Computed values

Calculations on TlBeBr3 in No. 12 with r²SCAN + SOC yield a valence spin splitting of 0.00 meV, a valence spin splitting coefficient α of 0.00 eV Å, a conduction spin splitting of 0.00 meV and a conduction spin splitting coefficient α of 0.00 eV Å.
With r²SCAN + SOC, we obtain for Ge2PoO6 in No. 162 a valence spin splitting of 0.00 meV, a valence spin splitting coefficient α of 0.00 eV Å, a conduction spin splitting of 0.00 meV and a conduction spin splitting coefficient α of 0.00 eV Å.
Calculations on LiTlTiF6 in No. 149 with r²SCAN + SOC yield a valence spin splitting of 0.00 meV and a conduction spin splitting of 20 meV.
With r²SCAN + SOC, we obtain for TlYIn2O6 in R3 a valence spin splitting of 17 meV, a conduction spin splitting of 0.00 meV and a conduction spin splitting coefficient α of 0.05 eV Å.
With r²SCAN + SOC, we obtain for BaCu2Te2 in No. 139 a valence spin splitting of 0.00 meV, a valence spin splitting coefficient α of 0.00 eV Å, a conduction spin splitting of 0.00 meV and a conduction spin splitting coefficient α of 0.00 eV Å.
With r²SCAN + SOC, we obtain for Sr3Sc2Bi4 in No. 12 a valence spin splitting of 0.00 meV, a valence spin splitting coefficient α of 0.00 eV Å, a conduction spin splitting of 0.00 meV and a conduction spin splitting coefficient α of 0.00 eV Å.
Calculations on magnesium silver antimonide in No. 120 with r²SCAN + SOC yield a valence spin splitting of 22 meV and a conduction spin splitting of 0.00 meV.
Calculations on Sc11Sb3O24 in No. 1 with r²SCAN + SOC yield a valence spin splitting of 0.00 meV and a conduction spin splitting of 0.00 meV.
With r²SCAN + SOC, we obtain for TiGeO4 in No. 119 a valence spin splitting of 9 meV and a conduction spin splitting of 0.00 meV.
Calculations on AgInSnS4 in Imma with r²SCAN + SOC yield a valence spin splitting of 0.00 meV, a valence spin splitting coefficient α of 0.00 eV Å, a conduction spin splitting of 0.00 meV and a conduction spin splitting coefficient α of 0.00 eV Å.
Calculations on YZnNpO6 in No. 163 with r²SCAN + SOC yield a valence spin splitting of 0.00 meV, a valence spin splitting coefficient α of 0.00 eV Å, a conduction spin splitting of 0.00 meV and a conduction spin splitting coefficient α of 0.00 eV Å.
With r²SCAN + SOC, we obtain for MgHg2Te3 in Cmc21 a valence spin splitting of 0.00 meV, a conduction spin splitting of 0.00 meV and a conduction spin splitting coefficient α of 0.28 eV Å.
With r²SCAN + SOC, we obtain for Ca2LaTaO6 in No. 148 a valence spin splitting of 0.00 meV, a valence spin splitting coefficient α of 0.00 eV Å, a conduction spin splitting of 0.00 meV and a conduction spin splitting coefficient α of 0.00 eV Å.
Calculations on K2Ti(BO3)2 in No. 166 with r²SCAN + SOC yield a valence spin splitting of 0.00 meV, a valence spin splitting coefficient α of 0.00 eV Å, a conduction spin splitting of 0.00 meV and a conduction spin splitting coefficient α of 0.00 eV Å.
With r²SCAN + SOC, we obtain for Li2MgH4 in Pbam a valence spin splitting of 0.00 meV, a valence spin splitting coefficient α of 0.00 eV Å, a conduction spin splitting of 0.00 meV and a conduction spin splitting coefficient α of 0.00 eV Å.
Calculations on CsAgSnF6 in No. 149 with r²SCAN + SOC yield a valence spin splitting of 5 meV and a conduction spin splitting of 0.00 meV.
With r²SCAN + SOC, we obtain for C13H15ClN4O3 in P1 a valence spin splitting of 0.00 meV and a conduction spin splitting of 0.00 meV.
With r²SCAN + SOC, we obtain for In4Br7 in No. 166 a valence spin splitting of 0.00 meV, a valence spin splitting coefficient α of 0.00 eV Å, a conduction spin splitting of 0.00 meV and a conduction spin splitting coefficient α of 0.00 eV Å.
Calculations on uranyl selenite in No. 11 with r²SCAN + SOC yield a valence spin splitting of 0.00 meV, a valence spin splitting coefficient α of 0.00 eV Å, a conduction spin splitting of 0.00 meV and a conduction spin splitting coefficient α of 0.00 eV Å.
With r²SCAN + SOC, we obtain for Na2Mg2O3 in P21/c a valence spin splitting of 0.00 meV, a valence spin splitting coefficient α of 0.00 eV Å, a conduction spin splitting of 0.00 meV and a conduction spin splitting coefficient α of 0.00 eV Å.
Calculations on C8H16BrCoN4O5 in No. 11 with r²SCAN + SOC yield a valence spin splitting of 0.00 meV, a valence spin splitting coefficient α of 0.00 eV Å, a conduction spin splitting of 0.00 meV and a conduction spin splitting coefficient α of 0.00 eV Å.
Calculations on Sr5Ta4O15 in No. 165 with r²SCAN + SOC yield a valence spin splitting of 0.00 meV, a valence spin splitting coefficient α of 0.00 eV Å, a conduction spin splitting of 0.00 meV and a conduction spin splitting coefficient α of 0.00 eV Å.
Calculations on BaAgScSe3 in No. 62 with r²SCAN + SOC yield a valence spin splitting of 0.00 meV, a valence spin splitting coefficient α of 0.00 eV Å, a conduction spin splitting of 0.00 meV and a conduction spin splitting coefficient α of 0.00 eV Å.
With r²SCAN + SOC, we obtain for CuGeF5 in No. 71 a valence spin splitting of 0.00 meV, a valence spin splitting coefficient α of 0.00 eV Å, a conduction spin splitting of 0.00 meV and a conduction spin splitting coefficient α of 0.00 eV Å.